DFT results

* KNaAl2Te2Se2 in C2/c, (11-1) surface, against: water: band alignment in G0W0 (on r2SCAN's bands) (remark: about 0.6 eV less on a face of like energy; a learned potential puts a cut that couldn't be used 0.15 J/m² lower) E_CBM − E(H⁺/H₂) at pH 7 (G0W0, vacuum energy scale) 1.86 eV
* chalcopyrite lithium gallium telluride in #122, (110)-oriented surface, against: water: band alignment in G0W0 (on r2SCAN's bands) (remark: about 0.3 eV more on a face of like energy) E_CBM − E(H⁺/H₂) at pH 7 (G0W0, vacuum energy scale) 0.46 eV, lower of the G0W0 driving forces for HER and OER on the most stable facet at pH 7 0.46 eV
* LiLa3SiS7 in #173, (10-10)-oriented surface, against: water: band alignment in G0W0 (on r2SCAN's bands) (remark: about 1.1 eV more on a face of like energy) E_CBM − E(H⁺/H₂) at pH 7 (G0W0, vacuum energy scale) 0.54 eV